First-principles data

When a 2D sheet of monoclinic BiSbS<sub>3</sub> (C2/m, no. 12) (1-layer) is calculated with PBE+D3(BJ), the conduction band minimum below the vacuum level is 4.9 eV.

We ran r2SCAN+rVV10 on the (10-10) surface plane of rhombohedral CoPd (R-3m, no. 166) (film thickness 3.9 Å) and found that its work function φ is 4.7 eV.

When the (11-20) surface plane of rhombohedral ordered Mg<sub>0.2</sub>Cd<sub>0.2</sub>Zn<sub>0.6</sub>Se (R3m, no. 160) (film thickness 4.1 Å) is calculated with PBE+D3, the surface energy is 0.5 J/m².

When bulk YN (Fm-3m) is measured, the band gap is 1.5 eV. When the (001) surface plane of rock-salt YN (Fm-3m, no. 225) (film thickness 12.1 Å) is calculated with PBEsol (remark: doubtful: the gap is so narrow that the bands may be crossed or inverted), the theoretical VBM–CBM gap is 0.1 eV.

As measured, MoS2 (P63/mmc) has an electron affinity of 4 eV. We ran PBE+D3(BJ) on a sheet of 3R-MoS2 (R3m) (2 layers) (remark: doubtful) and found that its conduction band minimum below the vacuum level is 4.2 eV.

We ran PBEsol on the (101) surface plane of tetragonal Cd (I4/mmm, no. 139) (film thickness 13.9 Å) and found that its mean density of states in a window of roughly ±0.2 eV centred on E<sub>F</sub> is 0.397 states/eV per atom.

When the (110) surface plane of orthorhombic NaAuPb (Fmmm, no. 69) (film thickness 4.9 Å) is calculated with PBEsol, the surface energy is 0.5 J/m².

We ran r2SCAN on Hg substituting for In in a sheet of InGaSe2 (1 in 8) (remark: doubtful) and found that its work function φ is 5.5 eV.

We ran MACE-MPA-0 (machine-learned potential) on a neutral silicon-site vacancy (VSi) in orthorhombic HfSiO<sub>4</sub> (Cmmm, no. 65) (24-atom supercell, referenced to the pure elements) and found that its formation enthalpy is 11.9 eV.

We ran PBEsol on hexagonal ordered Ta<sub>0.5</sub>Nb<sub>0.5</sub>N (P-6, no. 174) and found that its cell parameter a is 5.190 Å and its cell length c is 5.785 Å.

When the (110) surface plane of rock-salt NaH (film thickness 8.5 Å) is calculated with revPBE+D3 (remark: doubtful: it includes the strain energy of another functional's geometry), the surface energy is 0.8 J/m².

We ran LDA on a neutral nitrogen-site vacancy (VN) (next to 4 Ga) in trigonal ordered Ga<sub>1.5</sub>Al<sub>0.5</sub>NP (P3m1, no. 156) (32-atom supercell, referenced to the pure elements) (remark: doubtful: it includes the strain energy of another functional's geometry) and found that its formation enthalpy is 2.6 eV.